Computed values

crystal	system	functional	remark	result
amorphous In-Ga-Zn oxide (In:Ga:Zn = 1:4:1)	Ga atom (bonded to 5 O; 3.45 Å from the defect) at an O vacancy holding two H (charge 0; as two H on metals; the missing O was bonded to 1 In, 1 Ga and 1 Zn; nearest metals Ga at 1.7 Å, Zn at 2.1 Å, In at 2.3 Å, Ga at 3.3 Å and Ga at 3.7 Å)	r²SCAN	not checked against measurements; a learned potential made the glass; with the core hole its sign may differ	Ga 1s binding energy shift in the initial-state approximation, relative to the Ga mean in the pristine film -0.17 eV; initial-state ΔBE(Ga 1s) vs. the same atom without the defect 0.08 eV
isolated slab with 8 metal-atom layers built from bulk non-polar Pbcn Hf0.5Zr0.5O2 in the (011) orientation	indices in the a, b, c = 4.9, 5.7, 5.2 Å setting, Hf/Zr alternating plane by plane, after adsorption of 2 H2O per side per 38 Å² cell	r2SCAN+rVV10	not checked against measurements; it may have no barrier to the lower form; only metastable	ΔE vs. bulk m-phase (P21/c) and free H2O at 0 K 262.8 meV per cation; excess energy over the most stable geometry identified for the same slab 64 meV per cation